DFT results

compound, symmetry, system, functional, remark, result
AuCuSn8, "C222, No. 21", "(010) face, thickness t = 17.7 Å", PBE, -, workfunction 3.99 eV
Ni3Ga2Sn2, "C2/m, No. 12", -, PBE, -, formation energy per atom -0.27 eV per atom
InGaAl2Sb4, "P1, No. 1", "lead on the indium site, 1 out of 4", LDA, doubtful: it includes the strain energy of another functional's geometry, substitutional energy 0.91 eV
Ta2N, "I41/amd, No. 141", "(110) face, thickness t = 7.7 Å", optB86b-vdW, doubtful: it includes the strain energy of another functional's geometry, surface energy σ 3.43 J/m^2
SrAl2Si2, "P-3m1, No. 164", "(11-20) face, thickness t = 8.4 Å", PBEsol, -, surface energy σ 0.88 J/m^2
ordered Sc0.5In0.5N, "P3m1, No. 156", -, PBE, -, cell volume per atom 15.1 Å³/atom
MgGeN2, "R-3m, No. 166", -, revTPSS, doubtful: it includes the strain energy of another functional's geometry, formation energy per atom -0.45 eV per atom
ordered Ge0.5Si0.5O2, "P21, No. 4", "(001) face, thickness t = 7.0 Å", HSE06@PBE, -, E_vac − E_CBM 4.81 eV
TaS2, -, "bismuth on the tantalum site in a sheet, 1 out of 12", r2SCAN, doubtful: it includes the strain energy of another functional's geometry, substitutional energy 3.54 eV
CdAl, R-3m, "(10-10) surface, 5.1 Å film", PBEsol+D3(BJ), doubtful: it includes the strain energy of another functional's geometry, surface energy σ 0.97 J/m^2
CoNiGeSi, "Pmn21, No. 31", -, PBEsol, doubtful: it includes the strain energy of another functional's geometry, formation energy per atom -0.47 eV per atom
Ga3TeS2, -, sheet, rSCAN, -, ionization potential 5.99 eV